DFT results

Task: estimate the r²SCAN result for a (1 1 1) slab of HfRu2Si (Fm-3m, no. 225) (a half layer of Ru termination above Si, from the bulk band edges).
Answer: CBM depth below vacuum 3.98 eV

Q: What does r²SCAN+rVV10 with HSE06 band edges give for Mg vacancy in Mg3ZnTe4 (P-43m) (remark: further charges may be stable)?
A: The zero-phonon transition energy for electron capture by the q = -1 defect is 1.39 eV, the lattice relaxation energy for electron capture by the -1 charge state is 0.41 eV, the ⟨ħω⟩ (e⁻ capture, initial q = -1) is 21 meV, the lower limit of the Huang-Rhys parameter for electron capture at q = -1 is 19.7, the classical energy barrier to non-radiative electron capture by the defect in charge state -1 is 0.59 eV and the emission peak energy for radiative electron capture in charge state -1 is 0.98 eV.

Q: What does r²SCAN give for a (1 0 1) slab of Zn3TiZr2 (P4/mmm, no. 123) (Zn termination above Zr)?
A: The surface formation energy is 2.10 J m⁻².

Q: What does r²SCAN+rVV10 give for a (0 1 1) slab of C8H12Cu2O8P2 (P2_1/c, no. 14) (a half layer of H termination above 3 H, from the bulk band edges)?
A: The ionization energy is 6.05 eV.